According to HSE06, BeGaAlSe₄ (I-4) has a calculated largest Eg near the Fermi energy of 2.787 eV and a calculated electronic gap between occupied and empty levels of 2.787 eV.

According to HSE06, B3P2Sb (P3m1) has a calculated largest Eg near the Fermi energy of 0.619 eV and a calculated electronic gap between occupied and empty levels of 0.619 eV.

According to HISS, Cl incorporated on the Br sublattice (Cl_Br) in Pb₂As₃O₆Br (P2₁/m) (substituted fraction x = 1/4) has a calculated largest Eg near the Fermi energy of 4.936 eV and a calculated electronic gap between occupied and empty levels of 4.936 eV.

According to B3LYP, neutral Sb on the P site (Sb_P) (site 1 of 2) in Ga₇P₂Sb₅ (Cm) (simulation box of 42 atoms) has a calculated largest Eg near the Fermi energy of 0.229 eV and a calculated electronic gap between occupied and empty levels of 0.229 eV.